Computed values

Q: What does ωB97M-V//ωB97X-D3(BJ) give for the gas-phase dissociative ionization e⁻ + Zr(OEt)3 → Zr(OEt)2⁺ + OEt + 2 e⁻ (remark: not checked against measurements; a structure keeps a stray imaginary mode)?
A: The thermochemical threshold energy at 0 K is 10.75 eV.

Task: estimate the B2GP-PLYP-D3(BJ)//ωB97X-D3(BJ) result for the electron-impact fragmentation of ReO2Cl3 gas into the cation ReO2Cl2⁺ and the atomic anion Cl⁻ (remark: not checked against measurements).
Answer: thermochemical threshold energy at 0 K 7.22 eV

Task: estimate the CCSD(T)//ωB97X-D3(BJ) result for the electron-impact fragmentation of CoHCl gas into the cation CoH⁺ and the atomic anion Cl⁻ (remark: not checked against measurements).
Answer: thermochemical threshold energy at 0 K 8.49 eV

Task: estimate the B2GP-PLYP-D3(BJ)//ωB97X-D3(BJ) result for the gas-phase dissociative ionization e⁻ + SFCl → SCl⁺ + F + 2 e⁻ (remark: not checked against measurements).
Answer: thermochemical threshold energy at 0 K 12.92 eV

Q: What does ωB97M-V//ωB97X-D3(BJ) give for the electron-impact fragmentation of SiH2Br2 gas into the cation SiHBr2⁺ and the atomic anion H⁻ (remark: not checked against measurements)?
A: The thermochemical threshold energy at 0 K is 10.60 eV.

Q: What does PBE0-D3(BJ)//ωB97X-D3(BJ) give for IF5⁺ formation from gas-phase IF6 (e⁻ + IF6 → IF5⁺ + F + 2e⁻) (remark: not checked against measurements)?
A: The thermochemical threshold energy at 0 K is 13.64 eV.

Q: What does r2SCAN-D4//ωB97X-D3(BJ) give for the gas-phase dissociative ionization e⁻ + GaF3(OMe2) → GaF3 + Me2O⁺ + 2 e⁻ (remark: not checked against measurements)?
A: The thermochemical threshold energy at 0 K is 10.79 eV.

Task: estimate the B2GP-PLYP-D3(BJ)//ωB97X-D3(BJ) result for the gas-phase ion-pair formation e⁻ + ZrMe → Zr⁺ + CH3⁻ + e⁻ (remark: not checked against measurements; a ground state's spin is unsure; spin-contaminated; an atom's spin-orbit lowering may be too small).
Answer: thermochemical threshold energy at 0 K 9.07 eV

Q: What does r2SCAN-D4//ωB97X-D3(BJ) give for the gas-phase dissociative ionization e⁻ + EtCHO → C2H5 + HCO⁺ + 2 e⁻ (parent molecule: propanal)?
A: The thermochemical threshold energy at 0 K is 11.71 eV.

Q: What does PBE0-D3(BJ)//ωB97X-D3(BJ) give for the dissociative (e,2e) reaction of gas-phase SnCl3(NCO) leading to neutral SnCl2(NCO) and the Cl⁺ ion (remark: not checked against measurements)?
A: The thermochemical threshold energy at 0 K is 16.48 eV.

Q: What does r2SCAN-D4//ωB97X-D3(BJ) give for Se(NCO)⁻ formation through loss of neutral NCO in DEA to gaseous Se(NCO)2 (remark: not checked against measurements)?
A: The thermochemical threshold energy at 0 K is -0.07 eV.

Task: estimate the PBE0-D3(BJ)//ωB97X-D3(BJ) result for the gas-phase ion-pair formation e⁻ + FeH2(CO)2 → FeH(CO)2⁺ + H⁻ + e⁻ (remark: not checked against measurements; a ground state's spin is unsure; a structure keeps a stray imaginary mode).
Answer: thermochemical threshold energy at 0 K 9.33 eV